Simulation summary

the reaction Ir(EtCp)(cod)* + O* → Ir(cyclo[CH2CH2CHCHCH2CHCHCH])(EtCp)* + OH* on Ir(100) (cod: 1,5-cyclooctadiene) was studied in harmonic transition-state theory on RPBE//rev-vdW-DF2, where its log10 of the forward rate constant in s⁻¹ (200 °C, per site at unit coverages) equals 0.4, its log10 of the forward rate constant in s⁻¹ (300 °C, per site at unit coverages) equals 2.6 and its log10 of the forward rate constant in s⁻¹ (400 °C, per site at unit coverages) equals 4.1. the aqueous conversion of [CeF4(H2O)3]⁻ (distorted capped trigonal prismatic, doublet) to [CeF4(H2O)]⁻ (trigonal bipyramidal, doublet) (balanced by liquid water) was studied in ωB97M-V/SMD//B3LYP-D4 with no outer waters (remark: not checked against measurements), where its standard Gibbs energy change at 25 °C equals -16.4 kJ/mol.